{"formula": "InMnTiS3 (indium manganese titanium sulfide)", "sg": "No. 63", "case": "neutral S-on-Ti antisite defect, 36-atom cell", "xc": "r²SCAN", "remark": "not the ground state; doubtful", "density of states within about 0.4 eV of the Fermi level [states/eV per atom]": 0.315, "spin polarisation near the Fermi level [%]": -57.11, "net spin moment of the cell [μB]": 25.66, "largest spin moment on one atom [μB]": 4.060}